DFT results

compound; space group; system; functional; remark; result
monoclinic Ca1 I4 K2; No. 12; at the lattice parameters of CaTl₂I₄; DFT (PBEsol); -; theoretical lowest direct band-gap energy E_dir 3.454 eV
monoclinic Ag3 Au8; No. 12; -3% equibiaxial strain in (001); EAM (force field); -; "E_strain 13.47 meV atom⁻¹; avg. in-plane stress (+ = tension) -4.387 GPa"
rhombohedral Mg1 Pb3 Sn1 Te5; No. 160; -; r2SCAN meta-GGA; -; harmonic mean of the directional hole effective masses 0.144 m₀
hexagonal Co1 Hf3 S1 Se1 Ti3; No. 174; -1.6% equibiaxial strain in (0001); DFT (PBEsol); -; theoretical electronic band gap 0.00 eV
tetragonal Cu1 Ga2 Ni1 Pt4; No. 123; -; DFT (PBEsol); -; formation energy from the elements -0.42 eV per atom
triclinic C₂₀H₁₆Br₄FeS₈Se₈; No. 2; -0.8% equibiaxial strain in (010); HSE06+D3(BJ); -; theoretical electronic band gap 0.00 eV
tetragonal Bi3 Li4 Sb1 Sr4; No. 107; uniaxial strain ∥ [100]: +1.5%, transverse dimensions constant; HSE06 hybrid DFT; -; "theoretical lowest direct band-gap energy E_dir 1.216 eV; harmonic mean of the directional hole effective masses 0.209 m₀; E_strain 1.349 meV atom⁻¹; uniaxial stress (+ tensile, − compressive) 0.974 GPa"
tetragonal Au4 La1 Zn3; No. 123; -; PET-OMat-S (machine-learned potential); without LO-TO splitting; highest Γ-point phonon frequency 210 cm-1
rhombohedral In4 N1 P1 Sb2; No. 160; -3% equibiaxial strain in (0001); r2SCAN meta-GGA; -; mean atomic volume 26.4 Å3/atom
rhombohedral As1 Cl6 Ga1; No. 148; -; LMBJ; -; CBM effective mass 0.84 m₀
trigonal Fr1 K1 Na1 Sb1; No. 164; -; PET-MAD-S 1.6+D3(BJ) (machine-learned potential); without LO-TO splitting; highest Γ-point phonon frequency 158 cm-1
SnPd2Cu; P4/mmm; -; HSE06 hybrid DFT; -; compression modulus 147 GPa